* Al2Pd5La [No. 139]: HSE06 ΔEf -1.08 eV per atom
* Ag2MgGeSe4 [No. 121]: r²SCAN mass density 5.038 g/cm³, mean distance to the closest neighbouring atom 2.476 Å, a 5.824 Å, unit-cell edge length c 12.21 Å, average nearest-neighbor distance at the 4-coordinate Ge site 2.384 Å
* Cu7Si [No. 225], -1% uniaxial strain parallel to [110]: PBEsol density of states within about 0.2 eV of the Fermi energy 0.276 states/eV per atom, E_strained − E_unstrained 0.693 meV/atom, uniaxial tensile stress (negative in compression) -1.953 GPa
* Cu4Ti3 [No. 139], biaxially strained by -1% in the (001) plane: PET-OMat-S (machine-learned potential) (remark: without LO-TO splitting) highest Γ-point phonon frequency 321 cm^-1
* InCl2Br [No. 12], +3% [010]/[001] shear strain: PET-OMat-S+D3(BJ) (machine-learned potential) E_strained − E_unstrained 0.604 meV/atom, shear stress 0.222 GPa
* NiAs-type palladium monotelluride, +2.4% strain along [1-100], no Poisson relaxation: v2-sregTM (remark: doubtful) average electron speed at the Fermi level 5.498 10⁵ m/s
* Ga2SrB2N [No. 139]: SevenNet-0 (machine-learned potential) Voigt–Reuss–Hill shear modulus 12.76 GPa, Hill-averaged Young's modulus 36.53 GPa, single-crystal elastic constant C11 103.2 GPa, single-crystal elastic constant C12 90.43 GPa, single-crystal elastic constant C13 67.58 GPa, single-crystal elastic constant C33 146.8 GPa
* AlGa2Tl2Sb5 [No. 160]: r²SCAN+SOC density of states within about 0.2 eV of the Fermi energy 0.042 states/eV per atom
* BaMgNa2V2O8 [P-3]: r²SCAN (remark: without LO-TO splitting) highest Γ-point phonon frequency 912 cm^-1
* PtS [P42/mmc], -1.5% uniaxial strain along [100]: HSE06 unit-cell edge length c 6.093 Å, mass density 10.21 g/cm³, mean distance to the closest neighbouring atom 2.311 Å, minimum distance from Pt to its nearest neighbors 2.309 Å, maximum distance from Pt to its first-shell neighbors 2.317 Å, strain averaged over the two transverse directions 0.317 % [expt.: unstrained PtS (P42/mmc): density = 10.04 g/cm³ (300 K); unstrained PtS (cooperite, P42/mmc): a = 3.47, c = 6.12 Å]
* Bi3Ru5CoMn3 [No. 44]: HSE06 ΔEf -0.02 eV per atom
* Zr2HfBa3O9 [No. 164]: PBEsol Voigt–Reuss–Hill shear modulus 100.5 GPa, Hill-averaged Young's modulus 250.8 GPa, single-crystal elastic constant C11 294.0 GPa, single-crystal elastic constant C12 94.80 GPa, single-crystal elastic constant C13 106.8 GPa
* GaCoCuSc [No. 216]: PBEsol intrinsic resistivity at 300 K 29.5 micro-ohm cm
* RbBrF2 [No. 194], +2% biaxial strain parallel to (0001), zero out-of-plane strain: HISS calculated band gap 5.55 eV
* MoFe2GaN [P4/mmm]: PBEsol B0 225 GPa
* Mo5Lu [No. 123], -0.5% uniaxial strain parallel to [100]: PBEsol (remark: without LO-TO splitting) highest Γ-point phonon frequency 263 cm^-1